Calculated properties

| formula | case | functional | remark | result |
|---|---|---|---|---|
| a-InGaO (In:Ga = 1:2) | O atom (bonded to 3 Ga; 1.70 Å from the defect) at interstitial H (charge +1; as a hydroxyl; nearest metals Ga at 2.3 Å, Ga at 2.7 Å, In at 2.7 Å, Ga at 2.8 Å and Ga at 2.9 Å) | r²SCAN | such values missed their lab check; a learned potential made the glass; includes a lasting rearrangement of the glass; the sign means little, as η is near 1 | quadrupole coupling C_Q of ¹⁷O 4.05 MHz; field-gradient asymmetry η 0.98 |
| MnCl2(10-14) surface | reaction Mn* + Cl* + HBr(g) → MnBr* + HCl(g) at a top Mn atom (originally bonded to 5 Cl), 1.58 nm^2 surface supercell | rev-vdW-DF2//r2SCAN+rVV10 | not checked against measurements | reaction energy of the ligand's uptake -0.10 eV |
| amorphous In-Ga oxide (In:Ga = 2:1) | O atom (bonded to 3 Ga; 2.78 Å from the defect) at an O vacancy holding one H (charge +1; as H on metal; the missing O was bonded to 2 In and 2 Ga; nearest metals Ga at 1.8 Å, Ga at 2.6 Å, In at 2.7 Å, Ga at 3.5 Å and Ga at 3.5 Å) | r²SCAN | such values missed their lab check; a learned potential made the glass; includes a lasting rearrangement of the glass | quadrupole coupling C_Q of ¹⁷O 6.64 MHz; field-gradient asymmetry η 0.33 |
| homogeneous gas reaction in which RuCl2(CO)2 oxidatively adds CH3CH2I to afford Ru(C2H5)Cl2I(CO)2 | - | PBE0-D3(BJ)//ωB97X-D3(BJ) | the same calculation in ωB97M-V missed its lab check on transition metals' reaction enthalpies; a species has a lower, rearranged form | reaction enthalpy at 298 K -3.4 kJ/mol |